Within DD-r²SCAN, an iron interstitial in m-hafnium oxide (net magnetization 4 μB (q = +2), 3 μB (q = +1)) (remark: such values missed their lab check) is found to have a vertical optical emission energy, conduction band to defect, charge +2 before capture of 1.54 eV and a vertical defect-to-conduction-band transition energy, initial charge +1 of 3.47 eV.
Within DD-r²SCAN, interstitial zirconium in baddeleyite (zirconia) (net magnetization 1 μB (q = +3), 0 μB (q = +2)) (remark: the host also self-traps holes; such values missed their lab check) is found to have a vertical photoluminescence energy for hole capture at charge +2 of 3.32 eV and a vertical optical ionization energy, hole to the valence band, initial charge state +3 of 4.88 eV.